Simulation summary

Compound	Space group	Case	Method	Remark	Result
Hf0.5Zr0.5O2 (polar orthorhombic Pca2₁) doped with Ca on 6.25% of the cation sublattice and charge-balanced by vacancies on 3.12% of O sites	-	clamped to the polar phase's (001) plane at 0% biaxial strain, in its own lowest orientation, one quasi-random Hf15Zr15Ca2O62 cell	r²SCAN	not checked against measurements	shortest pseudocubic lattice parameter 5.056 angstrom; bpc (apc ≤ bpc ≤ cpc) 5.118 angstrom; longest edge of the pseudocubic cell 5.272 angstrom
wurtzite GaN	P63mc	Pt on Ga's site, charge +2, spin 1/2, about Cs symmetry, nucleus: N with 4 Ga at 1.92 to 1.96 Å, 4.91 Å from the atom with the most spin, mean of 2 alike	HSE06	-	p-projected spin magnetization within the atom's PAW sphere 0.018 electrons
initially bare 4H-SiC(11-20), after adsorbing 7.5 HBr per nm²	-	removal of one surface atom as CBr4(g), 1.07 nm² cell	rev-vdW-DF2//r2SCAN+rVV10	not checked against measurements; an upper bound	lowest removal energy found among the sites, with any ligands supplied by the surface 10.21 eV
monoclinic hafnium oxide	P21/c	tantalum incorporated on the hafnium sublattice paired with yttrium incorporated on the hafnium sublattice (Ta_Hf–Y_Hf), charge +1, spin 1/2, about C1 symmetry, nucleus: Y with 7 O at 2.16 to 2.37 Å, part of the defect, 2.37 Å from the atom with the most spin	HSE06	the isotropic part lacks core polarization	⁸⁹Y isotropic hyperfine coupling constant 2.53 MHz; ⁸⁹Y dipolar hyperfine coupling constant T (A∥ = A_iso + 2T) -0.25 MHz
amorphous InGaZnO_x (In/Ga/Zn molar ratio 2/3/1)	-	In atom (bonded to 4 O; 3.41 Å from the defect) at an O vacancy with one H 2.5 Å away (charge -1; as H on metal; the missing O was bonded to 2 In, 1 Ga and 1 Zn; the metals nearest to the vacant site are In at 1.6 Å, Ga at 1.7 Å, Zn at 2.3 Å, In at 2.6 Å and In at 3.5 Å)	HSE06 on r2SCAN geometries	such values missed their lab check, which had only other elements; a learned potential made the glass; metals trap two of the electrons, and in HSE06 such forms are almost never as stable as charge +1; the sign means little, as η is near 1	C_Q (e²qQ/h) of ¹¹⁵In 211 MHz
gaseous BCpMe2⁻	-	doublet, anion of: (cyclopentadienyl)dimethylborane	ωB97X-D3(BJ)	-	lowest Hirshfeld ligand spin population ρs(CH3) 0.02; highest Hirshfeld spin population on one methyl ligand 0.03
the gas-phase dissociation S(NHMe)(NEtMe) → S(NEtMe) + NHMe	-	-	PBE0-D3(BJ)//ωB97X-D3(BJ)	not checked against measurements	bond dissociation energy (BDE) at 0 K 2.16 eV
GaSb (110) surface, otherwise clean	-	reaction CH3* + H* → CH4(g) (recombinative desorption) at two bonded surface atoms (Ga-CH3 and Sb-H), 1.58 nm² cell	HSE06-D3(BJ)//r2SCAN+rVV10	r2SCAN+rVV10 missed its lab check on barriers	activation energy Ea 1.43 eV; ΔE‡_rev (adsorbed products) 1.94 eV
bimolecular gas-phase exchange Hf(C2H5)Cl3 + Zn(C2H5)2 → Hf(C2H5)2Cl2 + Zn(C2H5)Cl	-	-	transition-state theory with Eckart tunneling on ωB97M-V//ωB97X-D3(BJ)	not checked against measurements; a lower saddle may exist; part of the path wasn't followed, so the barrier may be higher; overstated, as the saddle lies below the reactants	log10 k_HPL at 100 °C (k in cm³/molecule/s) -16.3; log10 k_HPL at 200 °C (k in cm³/molecule/s) -16.3; log10 k_HPL at 300 °C (k in cm³/molecule/s) -16.2; log10 k_HPL at 400 °C (k in cm³/molecule/s) -16.2
Sc-doped polar orthorhombic (Pca2_1) ZrO2 with Sc on 6.25% of cation sites, compensating vacancies on 1.56% and uncompensated vacancies on 3.12% of the O sites	-	stress-free, one quasi-random Zr30Sc2O61 cell, uniform polarization reversal with the polar and spacer layers swapping roles	r2SCAN+rVV10	not checked against measurements	switched charge density along c divided by two (Ps) 52.5 μC/cm2
gaseous NbO(NH2)2	-	name: diamidooxoniobium	G0W0@ωB97X-D3(BJ)//ωB97X-D3(BJ)	not checked against measurements	binding energy of occupied level 1, counted from the highest, with levels of like energy grouped 7.3 eV; binding energy of occupied level 2, counted from the highest, with levels of like energy grouped 10.0 eV; binding energy of occupied level 3, counted from the highest, with levels of like energy grouped 10.6 eV; binding energy of occupied level 4, counted from the highest, with levels of like energy grouped 11.1 eV; binding energy of occupied level 5, counted from the highest, with levels of like energy grouped 11.8 eV; binding energy of occupied level 6, counted from the highest, with levels of like energy grouped 11.8 eV
cubic indium oxide	-	gallium incorporated on the indium sublattice paired with a vacant indium site (Ga_In–Va_In), on the In site with 6 O neighbours at a mean 2.19 Å and the In site with 6 O neighbours at a mean 2.19 Å, net spin 2 μB at charge +1 and 1 μB at charge 0	HISS	the same atoms are lower as another defect; such values missed their lab check	vertical emission energy for radiative electron capture at charge state +1 0.90 eV; Franck-Condon photoionization energy for electron release from charge 0 3.38 eV
monoclinic gallium oxide	-	aluminum incorporated on the gallium sublattice paired with lithium incorporated on the gallium sublattice (Al_Ga–Li_Ga), charge +1, spin 3/2, on the Ga site with 4 O at a mean 1.84 Å and the Ga site with 6 O at a mean 2.00 Å, about C1 symmetry, nucleus: Ga with 4 O at 1.82 to 1.89 Å, 3.64 Å from the atom with the most spin	r2SCAN on HSE06 geometries	the ground state is unsure; the isotropic part lacks core polarization; in a test radical the isotropic part was over 25% off the all-electron value	Fermi contact term for ⁶⁹Ga -26.9 MHz; dipolar hyperfine coupling T(⁶⁹Ga) (A∥ = A_iso + 2T) 0.45 MHz
FeAl (iron monoaluminide)	Pm-3m	in shear on (112) along [-1-11], other stresses relaxed	r²SCAN	a lower, probably false magnetic state was set aside; run without spin, though a magnetic state lies lower at the highest stress; past the first instability in r2SCAN	separation of the neighboring iron atoms pulled apart most when sheared to 10.5% strain 3.022 angstrom; separation of the neighboring iron atoms pulled apart most when sheared to 14% strain 3.086 angstrom; separation of the neighboring iron atoms pulled apart most when sheared to 17.5% strain 3.150 angstrom; separation of the neighboring iron atoms pulled apart most when sheared to 21% strain 3.213 angstrom; separation of the neighboring iron atoms pulled apart most when sheared to 24.5% strain 3.276 angstrom; separation of the neighboring iron atoms pulled apart most when sheared to 25.6% strain 3.295 angstrom
wurtzite AlN	P63mc	Re on Al's site, charge -1, spin 5/2, about C3v symmetry, nucleus: Re with 4 N at 2.09 to 2.15 Å, part of the defect and with the most spin	DD-PBE0 on HSE06 geometries	transition-metal guests' couplings missed their lab check; the orbital term is left out, and may be large	anisotropic ¹⁸⁷Re hyperfine constant b (A∥ = a + 2b) -0.18 MHz
amorphous InGaZnO_x (In/Ga/Zn molar ratio 3/2/1)	-	In atom (bonded to 5 O; to 4 O without the defect; 3.42 Å from the defect) at an O vacancy (charge +2; the missing O was bonded to 2 In, 1 Ga and 1 Zn; nearest metals Ga at 2.0 Å, In at 2.1 Å, Zn at 2.2 Å, In at 2.2 Å and In at 3.4 Å)	LAK on r2SCAN geometries	such values missed their lab check, which had only other elements; a learned potential made the glass; the sign means little, as η is near 1	C_Q (e²qQ/h) of ¹¹⁵In -294 MHz